Computed values

At the HSE06 level, the Ge-Al pair (GeSi–AlSi) in 4H-silicon carbide (P6<sub>3</sub>mc) (4H polytype, charge 0, spin 1/2, on the hexagonal site of Si and the hexagonal site of Si, about C1 symmetry, nucleus: Si with 4 C at 1.87 to 1.90 Å, 1.87 Å from the atom with the most spin) (remark: probably depends on the cell's size; rough, as it's sensitive to the k-mesh; the isotropic part lacks core polarization) shows a ²⁹Si HFC A<sub>xx</sub> (principal value of smallest magnitude) of 14.2 MHz, a middle principal silicon-29 HFC value by magnitude of 22.7 MHz and a ²⁹Si principal hyperfine coupling constant of largest magnitude of 23.7 MHz. According to HSE06, the Bi–vacancy pair (E center) (VSi–BiSi) in diamond cubic silicon (Fd-3m) (charge -1, spin 1, about C3v symmetry, nucleus: Si with 4 Si at 2.36 to 2.37 Å, 3.92 Å from the atom with the most spin, mean of 6 alike) (remark: the isotropic part lacks core polarization) has a ²⁹Si HFC A<sub>xx</sub> (principal value of smallest magnitude) of -7.85 MHz, a middle principal silicon-29 HFC value by magnitude of -8.12 MHz and a ²⁹Si principal hyperfine coupling constant of largest magnitude of -13.9 MHz. According to HSE06, the Hf-Hf pair (HfSi–HfSi) in alpha-quartz silica (P3<sub>2</sub>21) (charge -1, spin 1/2, about C1 symmetry, nucleus: Si with 4 O at 1.58 to 1.63 Å, 5.15 Å from the atom with the most spin) (remark: the isotropic part lacks core polarization) has a ²⁹Si HFC A<sub>xx</sub> (principal value of smallest magnitude) of -10.2 MHz, a middle principal silicon-29 HFC value by magnitude of -10.3 MHz and a ²⁹Si principal hyperfine coupling constant of largest magnitude of -12.6 MHz. According to HSE06, a Tc substitutional on Si (TcSi) in β-silicon nitride (charge -2, spin 1/2, about C1 symmetry, nucleus: Si with 4 N at 1.64 to 1.77 Å, 2.94 Å from the atom with the most spin) (remark: the isotropic part lacks core polarization) has a ²⁹Si HFC A<sub>xx</sub> (principal value of smallest magnitude) of -15.8 MHz, a middle principal silicon-29 HFC value by magnitude of -16.5 MHz and a ²⁹Si principal hyperfine coupling constant of largest magnitude of -20.1 MHz.